Simulation summary

Task: estimate the PW6B95-D3(BJ)//ωB97X-D3(BJ) result for SiH(CH3)3 + CH3SH → Si(CH3)3(SCH3) + H2 (gas-phase protonolysis).
Answer: H(products) − H(reactants) at 298 K -53.9 kJ mol⁻¹

Q: What does ωB97M-V//ωB97X-D3(BJ) give for the gas-phase ligand exchange TiHCl3 + AlH3 → TiH2Cl2 + AlH2Cl (remark: not checked against measurements)?
A: The H(products) − H(reactants) at 298 K is 24.9 kJ mol⁻¹, the Gibbs free energy of the products relative to the reactants at 100 °C and 1 bar is 17.6 kJ mol⁻¹, the Gibbs free energy of the products relative to the reactants at 200 °C and 1 bar is 15.3 kJ mol⁻¹, the Gibbs free energy of the products relative to the reactants at 300 °C and 1 bar is 13.0 kJ mol⁻¹ and the Gibbs free energy of the products relative to the reactants at 400 °C and 1 bar is 10.7 kJ mol⁻¹.

Task: estimate the CCSD(T)//ωB97X-D3(BJ) result for Ta(OH)2Br3 + H2O → Ta(OH)3Br2 + HBr (gas-phase protonolysis) (remark: the same calculation in ωB97M-V missed its lab check on transition metals' reaction enthalpies).
Answer: H(products) − H(reactants) at 298 K 0.8 kJ mol⁻¹

Task: estimate the PW6B95-D3(BJ)//ωB97X-D3(BJ) result for the vapor-phase conversion of Hf(CH3O)4 and NH2 into Hf(CH3O)3(HCHO) and NH3 by an abstraction mechanism (remark: the same calculation in ωB97M-V missed its lab check on transition metals' reaction enthalpies).
Answer: H(products) − H(reactants) at 298 K -56.7 kJ mol⁻¹

Task: estimate the PW6B95-D3(BJ)//ωB97X-D3(BJ) result for the reaction of Ru(cymene)(chd) with OH in the gas phase to form Ru(cyclo[C(CH(CH2)(CH3))CHCHC(CH3)CHCH])(chd) + H2O (chd: 1,3-cyclohexadiene, cymene: p-cymene) (remark: the same calculation in ωB97M-V missed its lab check on transition metals' reaction enthalpies).
Answer: H(products) − H(reactants) at 298 K -66.5 kJ mol⁻¹

Q: What does ωB97M-V//ωB97X-D3(BJ) give for the ligand-exchange pathway from AlH(CH3)2 + SiH(CH3)3 to AlH2(CH3) + Si(CH3)4 in the gas phase (remark: not checked against measurements)?
A: The H(products) − H(reactants) at 298 K is -2.6 kJ mol⁻¹, the Gibbs free energy of the products relative to the reactants at 100 °C and 1 bar is 5.9 kJ mol⁻¹, the Gibbs free energy of the products relative to the reactants at 200 °C and 1 bar is 7.8 kJ mol⁻¹, the Gibbs free energy of the products relative to the reactants at 300 °C and 1 bar is 9.5 kJ mol⁻¹ and the Gibbs free energy of the products relative to the reactants at 400 °C and 1 bar is 11.1 kJ mol⁻¹.

Q: What does r2SCAN-D4//ωB97X-D3(BJ) give for the gas-phase abstraction Cu(P(CH3)3)(acac) + H → Cu(CH3C(O)CHC(CH2)O)(P(CH3)3) + H2 (acac: acetylacetonate) (remark: the same calculation in ωB97M-V missed its lab check on transition metals' reaction enthalpies)?
A: The H(products) − H(reactants) at 298 K is -57.3 kJ mol⁻¹.

Task: estimate the PW6B95-D3(BJ)//ωB97X-D3(BJ) result for the ligand-exchange pathway from AlF3 + SiCl(CH3)3 to AlClF2 + SiF(CH3)3 in the gas phase (remark: not checked against measurements).
Answer: H(products) − H(reactants) at 298 K -17.0 kJ mol⁻¹

Task: estimate the CCSD(T)//ωB97X-D3(BJ) result for the gas-phase protolysis W(CH3)5F + HF → W(CH3)4F2 + CH4 (remark: the same calculation in ωB97M-V missed its lab check on transition metals' reaction enthalpies).
Answer: H(products) − H(reactants) at 298 K -146.9 kJ mol⁻¹

Task: estimate the PBE0-D3(BJ)//ωB97X-D3(BJ) result for the gas-phase abstraction Ir(Me-amd)(CO)2 + NH2 → Ir(CH3NC(CH2)NCH3)(CO)2 + NH3 (Me-amd: N,N'-dimethylacetamidinate) (remark: the same calculation in ωB97M-V missed its lab check on transition metals' reaction enthalpies).
Answer: H(products) − H(reactants) at 298 K -49.6 kJ mol⁻¹

Task: estimate the r2SCAN-D4//ωB97X-D3(BJ) result for the gas-phase protolysis of Ir(hfac)(CO)2 by HI to IrI(CO)2 + H(hfac) (Hhfac: hexafluoroacetylacetone (enol), hfac: hexafluoroacetylacetonate) (remark: the same calculation in ωB97M-V missed its lab check on transition metals' reaction enthalpies).
Answer: H(products) − H(reactants) at 298 K 66.9 kJ mol⁻¹

Task: estimate the CCSD(T)//ωB97X-D3(BJ) result for the gas-phase protonolysis CuI + (CH3)2NNH2 → Cu(CH3N(CH3)NH) + HI (remark: the same calculation in ωB97M-V missed its lab check on transition metals' reaction enthalpies).
Answer: H(products) − H(reactants) at 298 K 146.7 kJ mol⁻¹

Q: What does ωB97M-V//ωB97X-D3(BJ) give for the gas-phase reaction Hf(MeCp)2(CH3)2 + SiH3OSiOSiH3 → Hf(Si(CH3)(OSiH3)2)(MeCp)2(CH3) (second reactant: a molecular model of a twofold Si, which is a silylene; surface modeled: silica) (remark: not checked against measurements)?
A: The H(products) − H(reactants) at 298 K is -160.8 kJ mol⁻¹, the Gibbs free energy of the products relative to the reactants at 100 °C and 1 bar is -89.1 kJ mol⁻¹, the Gibbs free energy of the products relative to the reactants at 200 °C and 1 bar is -68.7 kJ mol⁻¹, the Gibbs free energy of the products relative to the reactants at 300 °C and 1 bar is -48.2 kJ mol⁻¹ and the Gibbs free energy of the products relative to the reactants at 400 °C and 1 bar is -27.6 kJ mol⁻¹.

Task: estimate the PBE0-D3(BJ)//ωB97X-D3(BJ) result for the gas-phase silylation Sc(Me-amd)Cp2 + SiH4 → Sc(SiH3)Cp2 + HMe-amd (HMe-amd: N,N'-dimethylacetamidine, Me-amd: N,N'-dimethylacetamidinate) (remark: not checked against measurements).
Answer: H(products) − H(reactants) at 298 K 165.7 kJ mol⁻¹

Q: What does r2SCAN-D4//ωB97X-D3(BJ) give for the gas-phase protolysis Ni(Me-amd)2 + N2H4 → Ni(Me-amd)(NH2NH) + HMe-amd (HMe-amd: N,N'-dimethylacetamidine, Me-amd: N,N'-dimethylacetamidinate) (remark: the same calculation in ωB97M-V missed its lab check on transition metals' reaction enthalpies)?
A: The H(products) − H(reactants) at 298 K is 26.9 kJ mol⁻¹.

Task: estimate the PBE0-D3(BJ)//ωB97X-D3(BJ) result for the gas-phase ligand exchange RuOF4 + AlI3 → RuOF3I + AlFI2 (remark: not checked against measurements).
Answer: H(products) − H(reactants) at 298 K -105.5 kJ mol⁻¹

Task: estimate the PBE0-D3(BJ)//ωB97X-D3(BJ) result for the reaction Ni(C3H5)(C5H5) + BCl3 → NiCl(C5H5) + BCl2CH2CHCH2 in the gas phase (remark: not checked against measurements).
Answer: H(products) − H(reactants) at 298 K -15.4 kJ mol⁻¹

Task: estimate the ωB97M-V//ωB97X-D3(BJ) result for the gas-phase protolysis Pt(MeCp)(CH3)3 + (CH3)2NNH2 → Pt(CH3N(CH3)NH)(MeCp)(CH3)2 + CH4 (remark: this method missed its lab check on transition metals' reaction enthalpies).
Answer: H(products) − H(reactants) at 298 K 5.7 kJ mol⁻¹, Gibbs free energy of the products relative to the reactants at 100 °C and 1 bar 26.6 kJ mol⁻¹, Gibbs free energy of the products relative to the reactants at 200 °C and 1 bar 32.1 kJ mol⁻¹, Gibbs free energy of the products relative to the reactants at 300 °C and 1 bar 37.5 kJ mol⁻¹ and Gibbs free energy of the products relative to the reactants at 400 °C and 1 bar 42.9 kJ mol⁻¹

Task: estimate the PW6B95-D3(BJ)//ωB97X-D3(BJ) result for the gas-phase oxidative addition Ru(acac)2(CO) + CH3CH2I → Ru(C2H5)(acac)2I(CO) (acac: acetylacetonate) (remark: the same calculation in ωB97M-V missed its lab check on transition metals' reaction enthalpies; the path may end in a higher isomer of the product).
Answer: H(products) − H(reactants) at 298 K 30.0 kJ mol⁻¹

Q: What does r2SCAN-D4//ωB97X-D3(BJ) give for the gas-phase protolysis TiF2I2 + HF → TiF3I + HI (remark: the same calculation in ωB97M-V missed its lab check on transition metals' reaction enthalpies)?
A: The H(products) − H(reactants) at 298 K is -40.5 kJ mol⁻¹.

Q: What does PBE0-D3(BJ)//ωB97X-D3(BJ) give for TiF4 + CH3SH → Ti(CH3S)F3 + HF (gas-phase protonolysis) (remark: the same calculation in ωB97M-V missed its lab check on transition metals' reaction enthalpies)?
A: The H(products) − H(reactants) at 298 K is 73.9 kJ mol⁻¹.

Q: What does PW6B95-D3(BJ)//ωB97X-D3(BJ) give for the gas-phase ligand exchange NbH3Cp2 + Zn(C2H5)2 → NbH2(C2H5)Cp2 + ZnH(C2H5) (remark: not checked against measurements)?
A: The H(products) − H(reactants) at 298 K is 44.0 kJ mol⁻¹.

Task: estimate the ωB97M-V//ωB97X-D3(BJ) result for the gas-phase ligand exchange IrF6 + Ga(CH3)3 → Ir(CH3)F5 + Ga(CH3)2F (remark: not checked against measurements; strong spin-orbit coupling is left out).
Answer: H(products) − H(reactants) at 298 K -135.4 kJ mol⁻¹, Gibbs free energy of the products relative to the reactants at 100 °C and 1 bar -148.9 kJ mol⁻¹, Gibbs free energy of the products relative to the reactants at 200 °C and 1 bar -152.2 kJ mol⁻¹, Gibbs free energy of the products relative to the reactants at 300 °C and 1 bar -155.4 kJ mol⁻¹ and Gibbs free energy of the products relative to the reactants at 400 °C and 1 bar -158.6 kJ mol⁻¹

Task: estimate the r2SCAN-D4//ωB97X-D3(BJ) result for MoI4 + H2O → MoH(OH)I4 (gas phase, oxidative addition) (remark: the same calculation in ωB97M-V missed its lab check on transition metals' reaction enthalpies).
Answer: H(products) − H(reactants) at 298 K 77.8 kJ mol⁻¹

Task: estimate the rev-vdW-DF2//PBE0-D3(BJ) result for the gas-phase reaction CHCCHCCO → CHCCCCO + H.
Answer: 298 K enthalpy of reaction 320.3 kJ mol⁻¹

Task: estimate the CCSD(T)//ωB97X-D3(BJ) result for the gas-phase oxidative addition Rh(C2H4)Cp + HF → RhH(C2H4)CpF (remark: the same calculation in ωB97M-V missed its lab check on transition metals' reaction enthalpies).
Answer: H(products) − H(reactants) at 298 K -45.8 kJ mol⁻¹

Task: estimate the ωB97M-V//ωB97X-D3(BJ) result for Co(CH2CHCH2)(CO)2 + SiH2Cl2 → Co(CH2CHCH2)(SiH2Cl)Cl(CO)2 (gas phase, oxidative addition) (remark: this method missed its lab check on transition metals' reaction enthalpies; a species has a lower, rearranged form; the path may end in a higher isomer of the product).
Answer: H(products) − H(reactants) at 298 K 5.0 kJ mol⁻¹, Gibbs free energy of the products relative to the reactants at 100 °C and 1 bar 73.6 kJ mol⁻¹, Gibbs free energy of the products relative to the reactants at 200 °C and 1 bar 92.2 kJ mol⁻¹, Gibbs free energy of the products relative to the reactants at 300 °C and 1 bar 110.7 kJ mol⁻¹ and Gibbs free energy of the products relative to the reactants at 400 °C and 1 bar 129.1 kJ mol⁻¹

Q: What does r2SCAN-D4//ωB97X-D3(BJ) give for RuOF4 + Si2Cl6 → RuO(SiCl3)F3 + SiCl3F (silylation, gas phase) (remark: not checked against measurements; a species has a lower, rearranged form)?
A: The H(products) − H(reactants) at 298 K is -208.2 kJ mol⁻¹.

Task: estimate the PW6B95-D3(BJ)//ωB97X-D3(BJ) (ωB97X-V for some structures) result for Ni(CO)3 + N2H4 → Ni(NH2)2(CO)3 (gas phase, oxidative addition) (remark: the same calculation in ωB97M-V missed its lab check on transition metals' reaction enthalpies; a species has a lower, rearranged form; a species is a high-lying triplet, not what would really form).
Answer: H(products) − H(reactants) at 298 K 97.0 kJ mol⁻¹

Task: estimate the ωB97M-V//ωB97X-D3(BJ) result for the ligand-exchange pathway from CuI + BCl3 to CuCl + BCl2I in the gas phase (remark: not checked against measurements).
Answer: H(products) − H(reactants) at 298 K 71.4 kJ mol⁻¹, Gibbs free energy of the products relative to the reactants at 100 °C and 1 bar 67.3 kJ mol⁻¹, Gibbs free energy of the products relative to the reactants at 200 °C and 1 bar 66.2 kJ mol⁻¹, Gibbs free energy of the products relative to the reactants at 300 °C and 1 bar 65.1 kJ mol⁻¹ and Gibbs free energy of the products relative to the reactants at 400 °C and 1 bar 64.0 kJ mol⁻¹

Task: estimate the PBE0-D3(BJ)//ωB97X-D3(BJ) result for the gas-phase ligand-exchange reaction Nb(N(CH3)2)5 + SiH2Cl2 → Nb(N(CH3)2)4Cl + SiH2ClN(CH3)2 (remark: not checked against measurements).
Answer: H(products) − H(reactants) at 298 K -83.1 kJ mol⁻¹

Q: What does PBE0-D3(BJ)//ωB97X-D3(BJ) give for the gas-phase ligand exchange Ir(CH2CHCHCH2)Cp + AlCl3 → Ir(CH2CHCHCH2)Cl + AlCpCl2 (remark: not checked against measurements)?
A: The H(products) − H(reactants) at 298 K is 152.9 kJ mol⁻¹.